DFT results

When a complex of an oxygen vacancy and nitrogen on the oxygen site in zircon-type HfSiO4 (charge +2, spin 1/2, about Cs symmetry, nucleus: O with 1 Si at 1.63 Å and 2 Hf at 2.13 to 2.28 Å, 2.9 Å from the atom with the most spin, mean of 2 alike) is calculated with HSE, the principal ¹⁷O hyperfine value (smallest in size) is 0.43 MHz, the principal ¹⁷O hyperfine value (middle in size) is 0.55 MHz, the principal ¹⁷O hyperfine value (largest in size) is -5.76 MHz and the core-polarization part of the isotropic ¹⁷O hyperfine coupling is 1.45 MHz.
When the gas-phase reaction SiH2(NMe2)2 → SiH(NMe2)2 + H is calculated with r²SCAN-D4//PBE0-D3(BJ), the bond dissociation enthalpy at 298 K is 364.0 kJ/mol.
When hydrolytic Si–N scission by liquid H2O in a Si(OH)3-NHSiH3 cluster representing silicon nitride (associative pathway in pure water, 3 extra explicit H2O) is calculated with LC-ωPBE-D3(BJ)/SMD//B3LYP-D4 (remark: this method missed its lab check; in ωB97M-V/SMD it lies below a neighboring minimum, so is no barrier from that side), the Gibbs energy of the second transition state relative to the separated reactants (Si-N breaks, 25 °C) is 25.8 kJ/mol.
When the gas-phase reaction AlH2Br → AlH + HBr is calculated with optB88-vdW//PBE0-D3(BJ) (remark: the same calculation in ωB97M-V missed its lab check on main-group barriers; the saddle lies below the separated products), the activation enthalpy at 298 K (one step) is 240.2 kJ/mol.
When Sc5Sn3 [P6_3/mcm] (r2SCAN-optimized geometry) is calculated with r²SCAN with spin–orbit coupling, the ballistic conductance per area (across the (0001) plane) is 0.217 ×10¹⁵ S/m², the ballistic conductance per area (across the (10-10) plane) is 0.189 ×10¹⁵ S/m², the ballistic conductance per area (across the (11-20) plane) is 0.188 ×10¹⁵ S/m² and the ballistic conductance per area (across the (10-11) plane) is 0.209 ×10¹⁵ S/m².
When the gas-phase dissociation InH3(OH2)⁺ (in loosely held pieces) → InH3 + H2O⁺ is calculated with ωB97M-V//ωB97X-D3(BJ) (remark: not checked against measurements), the dissociation energy at 0 K is 4.05 eV.
We ran DD-PBE0 on H interstitial in 1:2:1 (In:Ga:Zn) amorphous In-Ga-Zn oxide (remark: a learned potential made the glass; the activation energy is too high, to judge by measurements) and found that its standard deviation over samples of the long-range migration barrier from the deepest site (charge +1) is 0.17 eV.
We ran LAK on r²SCAN geometries on an In atom (bonded to 5 O; to 6 O without the defect; 3.02 Å from the defect) at interstitial H (charge -1; as H on metal; nearest metals In at 1.8 Å, In at 2.2 Å, Ga at 2.9 Å, In at 3.0 Å and Zn at 3.7 Å) in amorphous In-Ga-Zn oxide (In:Ga:Zn = 3:1:1) (remark: such values missed their lab check, which had only other elements; a learned potential made the glass; usually not the lowest form at this charge; includes a lasting rearrangement of the glass) and found that its quadrupole coupling C_Q of ¹¹⁵In is 210 MHz.
When a Br atom (bonded to Ta; Br-Ta 2.48 Å; one of 2 alike) of gaseous tantalum pentabromide (TaBr5) (one molecule in free space) is calculated with r²SCAN on r²SCAN+rVV10 geometries, the Bader charge of Br (ground state) is -0.47 e and the Bader charge of Br (with the core hole, counting its charge) is 0.13 e.
When the gas-phase reaction AlMe2(OEt) → AlMe2(OH) + C2H4 is calculated with PBE0-D3(BJ) (remark: not checked against measurements), the reaction enthalpy at 298 K is 65.0 kJ/mol and the reaction entropy at 298 K and 1 bar is 149 J/(mol K).
When the Kr–Nb pair (neutral atoms, isolated) (lowest-energy state found, zero impact parameter, as a function of c.m. collision energy) is calculated with scalar-relativistic r²SCAN (remark: not checked against measurements), the distance of closest approach (at 1000 eV) is 0.637 Å and the distance of closest approach (at 3000 eV) is 0.4577 Å.
We ran r²SCAN ΔSCF on r²SCAN+rVV10 geometries on an O atom (in C7H5CoO2; bonded to C) of reacted CoCp(CO)2 (inserted into a surface Si-O bond) on dehydrated amorphous SiO2 with strained, exposed Si sites and 1.4 free OH/nm² (at a coverage of 0.69/nm²) (remark: its lab check passed, but had no case like this; one small patch, and a learned potential made the glass; the surface is metastable, as it has a lower form; other products may be lower) and found that its core-level O 1s binding energy (from the vacuum level of the adsorbate-free surface, calibrated to one measured line) is 537.23 eV, its core-level O 1s binding-energy shift (relative to the substrate's own line) is -0.93 eV, its initial-state part of the O 1s shift (relative to the substrate's own line) is -0.23 eV and its final-state (screening) part of the O 1s shift (relative to the substrate's own line) is -0.70 eV.
We ran rev-vdW-DF2 on Al(CH3) on Al/Ir-terminated IrAl(110) and found that its shortest bond from adsorbate Al to surface Ir is 2.47 Å, its shortest bond from adsorbate Al to surface Al is 2.91 Å, its Al-C bond length within the adsorbate is 1.95 Å and its C-H bond length within the adsorbate is 1.10 Å.
We ran HSE on Sc,Mo-codoped polar orthorhombic ZrO2 (Pca2₁) with 6.25% Sc and 3.12% Mo on the cation sites (zero stress, one Zr29Sc2MoO64 special quasirandom structure (SQS)) (remark: not checked against measurements) and found that its computed band gap (counting any defect levels) is 3.50 eV.
We ran scalar-relativistic ωB97M-V on an isolated pair of neutral Xe atoms (lowest electronic state found, head-on collision, by centre-of-mass energy) (remark: the same calculation in r2SCAN missed its lab check on noble gases' repulsion below 80 eV) and found that its distance of closest approach (at 1 eV) is 2.995 Å, its distance of closest approach (at 3 eV) is 2.637 Å, its distance of closest approach (at 10 eV) is 2.211 Å, its distance of closest approach (at 30 eV) is 1.807 Å, its distance of closest approach (at 100 eV) is 1.379 Å and its distance of closest approach (at 300 eV) is 1.048 Å.
When an H atom (neighbours Zn at 1.61 Å (which has 3 O), Zn at 1.73 Å (3 O); nearest O at 2.55 and 2.75 Å) at interstitial H (charge -1; as H on metal; nearest metals Zn at 1.6 Å, Zn at 1.7 Å, In at 2.6 Å, Ga at 2.9 Å and Zn at 3.2 Å) in amorphous phase of In-Ga-Zn-O with 2:1:1 cation stoichiometry is calculated with HSE06 on r²SCAN geometries (remark: such values missed their lab check, which had only other elements; a learned potential made the glass; usually not the lowest form at this charge; includes a lasting rearrangement of the glass), the quadrupole coupling C_Q of ²H is 0.059 MHz and the field-gradient asymmetry η is 0.68.